[r²SCAN] MgZn7Se8 in F-43m, B on Se's site, an ordered alloy, on the 16e site with 4 Zn neighbours at a mean 2.47 Å: nearest-neighbor B-Se distance (charge state +3) = 2.00 angstrom, B displacement from the ideal lattice site, charge state +3 = 2.46 angstrom, nearest-neighbor B-Zn distance (charge state 0) = 2.04 angstrom, B displacement from the ideal lattice site, charge state 0 = 0.54 angstrom, nearest-neighbor B-Zn distance (charge state -2) = 2.04 angstrom, B displacement from the ideal lattice site, charge state -2 = 0.03 angstrom
[DD-RSH-CAM] orthorhombic Sb2Se3, B substituting for Se, Wyckoff 4c, CN = 5 (Sb), d_avg = 3.00 Å: nearest-neighbor B-Se distance (charge state -1) = 2.03 angstrom, B displacement from the ideal lattice site, charge state -1 = 2.75 angstrom, nearest-neighbor B-Sb distance (charge state -3) = 2.26 angstrom, B displacement from the ideal lattice site, charge state -3 = 0.45 angstrom